C₃H₃IO₂ in Cmce, orthorhombic was studied in r2SCAN+rVV10, where its number of electrons in occupied 2p states per C atom equals 2.5, its centre of gravity of the occupied C 2p states with respect to the top of the valence band equals -4.91 eV, its number of electrons in occupied 1s states per H atom equals 0.6, its centre of gravity of the occupied H 1s states with respect to the top of the valence band equals -6.52 eV, its number of electrons in occupied 2p states per O atom equals 4.6 and its centre of gravity of the occupied O 2p states with respect to the top of the valence band equals -3.96 eV.
Ag1 As1 P2 Se6 in R3̄, rhombohedral was studied in r2SCAN+rVV10, where its number of electrons in occupied 4d states per Ag atom equals 9.9, its centre of gravity of the occupied Ag 4d states with respect to the top of the valence band equals -3.18 eV, its number of electrons in occupied 4s states per As atom equals 2.0, its centre of gravity of the occupied As 4s states with respect to the top of the valence band equals -10.25 eV, its number of electrons in occupied 4p states per As atom equals 2.7 and its number of electrons in occupied 3p states per P atom equals 3.0.
Within DFT (r2SCAN), O6 Pb1 V2 in Pnma, orthorhombic is found to have a number of electrons in occupied 6s states per Pb atom of 1.9, a centre of gravity of the occupied Pb 6s states with respect to the top of the valence band of -5.06 eV, a number of electrons in occupied 6p states per Pb atom of 0.7, a centre of gravity of the occupied Pb 6p states with respect to the top of the valence band of -3.58 eV, a number of electrons in occupied 3d states per V atom of 2.9 and a centre of gravity of the occupied V 3d states with respect to the top of the valence band of -3.50 eV.
As1 Mn1 V1 in P4/nmm, tetragonal was studied in DFT (r2SCAN), where its number of electrons in occupied 4p states per As atom equals 4.1 and its As 4p-band center vs. E_F (occupied states) equals -4.75 eV.
Al8 Sc1 in I4/mmm, tetragonal was studied in DFT (r2SCAN), where its number of electrons in occupied 3d states per Sc atom equals 2.1, its Sc 3d-band center vs. E_F (occupied states) equals -2.10 eV, its number of electrons in occupied 3p states per Al atom equals 2.1 and its Al 3p-band center vs. E_F (occupied states) equals -4.22 eV.
Within DFT (r2SCAN), Ba1 Cu2 Pd3 in P6/mmm, hexagonal is found to have a number of electrons in occupied 5p states per Ba atom of 6.0, a Ba 5p-band center vs. E_F (occupied states) of -13.03 eV, a number of electrons in occupied 4d states per Pd atom of 9.5, a Pd 4d-band center vs. E_F (occupied states) of -2.42 eV, a number of electrons in occupied 3d states per Cu atom of 9.8 and a Cu 3d-band center vs. E_F (occupied states) of -2.16 eV.
Within r2SCAN+rVV10, P1 S1 Se2 Tl1 in Immm, orthorhombic is found to have a number of electrons in occupied 3p states per S atom of 4.3 and a centre of gravity of the occupied S 3p states with respect to the top of the valence band of -3.74 eV.
Within DFT (r2SCAN), Ba1 Cu3 In3 in Pmmn, orthorhombic is found to have a number of electrons in occupied 5p states per In atom of 2.5 and an In 5p-band center vs. E_F (occupied states) of -2.74 eV.
Cr2Pt9Sb in P4/mmm was studied in DFT (r2SCAN), where its number of electrons in occupied 5p states per Sb atom equals 3.1 and its Sb 5p-band center vs. E_F (occupied states) equals -5.89 eV.
H2 O14 Pd1 S4 in P2₁/c, monoclinic was studied in r2SCAN+rVV10, where its number of electrons in occupied 4d states per Pd atom equals 8.4, its centre of gravity of the occupied Pd 4d states with respect to the top of the valence band equals -1.91 eV, its number of electrons in occupied 1s states per H atom equals 0.3, its centre of gravity of the occupied H 1s states with respect to the top of the valence band equals -9.57 eV, its number of electrons in occupied 3p states per S atom equals 1.2 and its centre of gravity of the occupied S 3p states with respect to the top of the valence band equals -7.01 eV.
Within DFT (r2SCAN), Ge1 La2 N4 Sr1 in Cmcm, orthorhombic is found to have a number of electrons in occupied 4p states per Ge atom of 1.3, a centre of gravity of the occupied Ge 4p states with respect to the top of the valence band of -3.74 eV, a number of electrons in occupied 2p states per N atom of 4.1 and a centre of gravity of the occupied N 2p states with respect to the top of the valence band of -1.86 eV.
Within DFT (r2SCAN), Cu1 Np1 O1 P1 in P4/nmm, tetragonal is found to have a number of electrons in occupied 6d states per Np atom of 1.8, a Np 6d-band center vs. E_F (occupied states) of -4.80 eV, a number of electrons in occupied 5f states per Np atom of 4.0, a Np 5f-band center vs. E_F (occupied states) of -1.32 eV, a number of electrons in occupied 3d states per Cu atom of 9.7 and a Cu 3d-band center vs. E_F (occupied states) of -3.35 eV.
Within DFT (r2SCAN), Co4 Pt5 in I4/mmm, tetragonal is found to have a number of electrons in occupied 3d states per Co atom of 7.6, a Co 3d-band center vs. E_F (occupied states) of -2.93 eV, a number of electrons in occupied 5d states per Pt atom of 9.0 and a Pt 5d-band center vs. E_F (occupied states) of -3.66 eV.
Ba2YBiO6 in R-3 was studied in DFT (r2SCAN), where its number of electrons in occupied 5p states per Ba atom equals 5.9, its centre of gravity of the occupied Ba 5p states with respect to the top of the valence band equals -10.47 eV, its number of electrons in occupied 4d states per Y atom equals 1.3, its centre of gravity of the occupied Y 4d states with respect to the top of the valence band equals -2.05 eV, its number of electrons in occupied 6s states per Bi atom equals 0.9 and its centre of gravity of the occupied Bi 6s states with respect to the top of the valence band equals -8.10 eV.
C2 Li1 Lu1 O6 in R3̄, rhombohedral was studied in DFT (r2SCAN), where its number of electrons in occupied 5d states per Lu atom equals 1.1, its centre of gravity of the occupied Lu 5d states with respect to the top of the valence band equals -4.15 eV, its number of electrons in occupied 4f states per Lu atom equals 14, its centre of gravity of the occupied Lu 4f states with respect to the top of the valence band equals -2.23 eV, its number of electrons in occupied 2p states per C atom equals 1.4 and its centre of gravity of the occupied C 2p states with respect to the top of the valence band equals -6.08 eV.
Within DFT (r2SCAN), Ir2 La3 Zn4 in C2/m, monoclinic is found to have a number of electrons in occupied 5d states per La atom of 2.5, a La 5d-band center vs. E_F (occupied states) of -2.43 eV, a number of electrons in occupied 4f states per La atom of 0.2, a La 4f-band center vs. E_F (occupied states) of -1.78 eV, a number of electrons in occupied 5d states per Ir atom of 8.2 and an Ir 5d-band center vs. E_F (occupied states) of -2.36 eV.
Within r2SCAN+rVV10, Ag2 K2 Se4 Sn1 in P2/c, monoclinic is found to have a number of electrons in occupied 3p states per K atom of 6.0, a centre of gravity of the occupied K 3p states with respect to the top of the valence band of -13.77 eV, a number of electrons in occupied 4d states per Ag atom of 9.9, a centre of gravity of the occupied Ag 4d states with respect to the top of the valence band of -3.21 eV, a number of electrons in occupied 5s states per Sn atom of 1.3 and a centre of gravity of the occupied Sn 5s states with respect to the top of the valence band of -8.02 eV.
Within r2SCAN+rVV10, C₁₇H₁₃N₃OS in P2₁/m, monoclinic is found to have a number of electrons in occupied 2p states per C atom of 2.6, a centre of gravity of the occupied C 2p states with respect to the top of the valence band of -5.76 eV, a number of electrons in occupied 1s states per H atom of 0.6, a centre of gravity of the occupied H 1s states with respect to the top of the valence band of -6.17 eV, a number of electrons in occupied 2p states per O atom of 4.0 and a centre of gravity of the occupied O 2p states with respect to the top of the valence band of -5.70 eV.
Within r2SCAN+rVV10, C₁₇H₁₆Br₂N₂ in P2₁, monoclinic is found to have a number of electrons in occupied 2p states per C atom of 2.8, a centre of gravity of the occupied C 2p states with respect to the top of the valence band of -5.23 eV, a number of electrons in occupied 1s states per H atom of 0.7, a centre of gravity of the occupied H 1s states with respect to the top of the valence band of -5.65 eV, a number of electrons in occupied 2p states per N atom of 3.4 and a centre of gravity of the occupied N 2p states with respect to the top of the valence band of -4.39 eV.
Bi1 Cr1 O6 Ti1 in P4₂nm, tetragonal was studied in r2SCAN+U, where its number of electrons in occupied 3d states per Ti atom equals 1.8, its centre of gravity of the occupied Ti 3d states with respect to the top of the valence band equals -4.09 eV, its number of electrons in occupied 2p states per O atom equals 4.9 and its centre of gravity of the occupied O 2p states with respect to the top of the valence band equals -3.32 eV.
Within DFT (r2SCAN), In1 Ti6 Zn1 in P4/mmm, tetragonal is found to have a number of electrons in occupied 3d states per Ti atom of 3.0, a Ti 3d-band center vs. E_F (occupied states) of -1.17 eV, a number of electrons in occupied 3d states per Zn atom of 9.9, a Zn 3d-band center vs. E_F (occupied states) of -6.98 eV, a number of electrons in occupied 5s states per In atom of 1.2 and an In 5s-band center vs. E_F (occupied states) of -6.44 eV.
Within DFT (r2SCAN), Pd2 Sc1 Ti1 in Fm3̄m, cubic is found to have a number of electrons in occupied 3d states per Sc atom of 1.8, a Sc 3d-band center vs. E_F (occupied states) of -2.71 eV, a number of electrons in occupied 3d states per Ti atom of 2.8, a Ti 3d-band center vs. E_F (occupied states) of -1.92 eV, a number of electrons in occupied 4d states per Pd atom of 9.3 and a Pd 4d-band center vs. E_F (occupied states) of -3.88 eV.
Ga2 Mo1 Nb2 in P4/mbm, tetragonal was studied in DFT (r2SCAN), where its number of electrons in occupied 4d states per Nb atom equals 4.3, its Nb 4d-band center vs. E_F (occupied states) equals -2.44 eV, its number of electrons in occupied 4d states per Mo atom equals 5.2, its Mo 4d-band center vs. E_F (occupied states) equals -2.13 eV, its number of electrons in occupied 4s states per Ga atom equals 1.0 and its Ga 4s-band center vs. E_F (occupied states) equals -7.53 eV.
Cs1 O9 P3 Zn1 in R3, rhombohedral was studied in DFT (r2SCAN), where its number of electrons in occupied 2p states per O atom equals 5.1 and its centre of gravity of the occupied O 2p states with respect to the top of the valence band equals -2.85 eV.
Within DFT (r2SCAN), Ca6 N1 Pb2 in Fm3̄m, cubic is found to have a number of electrons in occupied 6s states per Pb atom of 1.8, a Pb 6s-band center vs. E_F (occupied states) of -8.09 eV, a number of electrons in occupied 6p states per Pb atom of 4.4, a Pb 6p-band center vs. E_F (occupied states) of -1.22 eV, a number of electrons in occupied 2p states per N atom of 4.9 and a N 2p-band center vs. E_F (occupied states) of -2.82 eV.
K4 Pu3 S8 Th1 in R3̄m, rhombohedral was studied in r2SCAN+rVV10, where its number of electrons in occupied 5f states per Pu atom equals 5.5, its Pu 5f-band center vs. E_F (occupied states) equals -0.98 eV, its number of electrons in occupied 3p states per S atom equals 4.7 and its S 3p-band center vs. E_F (occupied states) equals -3.89 eV.
Within r2SCAN+rVV10, Br7 Ir1 Te7 in P1̄, triclinic is found to have a number of electrons in occupied 4p states per Br atom of 5.3 and a centre of gravity of the occupied Br 4p states with respect to the top of the valence band of -2.21 eV.
Mo1 Ni1 Pt1 in Imm2, orthorhombic was studied in DFT (r2SCAN), where its number of electrons in occupied 4d states per Mo atom equals 5.3, its Mo 4d-band center vs. E_F (occupied states) equals -3.16 eV, its number of electrons in occupied 3d states per Ni atom equals 8.8, its Ni 3d-band center vs. E_F (occupied states) equals -1.94 eV, its number of electrons in occupied 5d states per Pt atom equals 8.8 and its Pt 5d-band center vs. E_F (occupied states) equals -4.46 eV.
Within r2SCAN+rVV10, As2 O6 Th1 Tl2 in C2/m, monoclinic is found to have a number of electrons in occupied 5f states per Th atom of 0.7, a centre of gravity of the occupied Th 5f states with respect to the top of the valence band of -3.05 eV, a number of electrons in occupied 4s states per As atom of 1.2, a centre of gravity of the occupied As 4s states with respect to the top of the valence band of -7.47 eV, a number of electrons in occupied 4p states per As atom of 1.8 and a centre of gravity of the occupied As 4p states with respect to the top of the valence band of -4.22 eV.
Within r2SCAN+rVV10, C2H2N8O3Pb in C2/c is found to have a number of electrons in occupied 6s states per Pb atom of 2.0, a centre of gravity of the occupied Pb 6s states with respect to the top of the valence band of -5.30 eV, a number of electrons in occupied 6p states per Pb atom of 0.9, a centre of gravity of the occupied Pb 6p states with respect to the top of the valence band of -3.82 eV, a number of electrons in occupied 2p states per C atom of 2.1 and a centre of gravity of the occupied C 2p states with respect to the top of the valence band of -5.61 eV.
Within DFT (r2SCAN), Pd1 Pt1 Ta1 Ti1 in P4mm, tetragonal is found to have a number of electrons in occupied 3d states per Ti atom of 2.8, a Ti 3d-band center vs. E_F (occupied states) of -2.01 eV, a number of electrons in occupied 5d states per Ta atom of 3.9, a Ta 5d-band center vs. E_F (occupied states) of -2.31 eV, a number of electrons in occupied 4d states per Pd atom of 9.2 and a Pd 4d-band center vs. E_F (occupied states) of -3.74 eV.
Ta2Pd9Cu in P4/mmm was studied in DFT (r2SCAN), where its number of electrons in occupied 5d states per Ta atom equals 3.6, its Ta 5d-band center vs. E_F (occupied states) equals -3.69 eV, its number of electrons in occupied 4d states per Pd atom equals 9.2, its Pd 4d-band center vs. E_F (occupied states) equals -3.42 eV, its number of electrons in occupied 3d states per Cu atom equals 9.8 and its Cu 3d-band center vs. E_F (occupied states) equals -1.83 eV.